DFT results

According to r²SCAN, cubic AsGa (F-43m, No. 216) ([110] tensile deformation with full transverse and shear relaxation) has a shortest Ga–As bond length at peak stress among bonds present in the unstrained crystal of 2.44 angstrom and a maximum Ga–As bond length at peak stress (bonds as defined in the unstrained crystal) of 2.73 angstrom.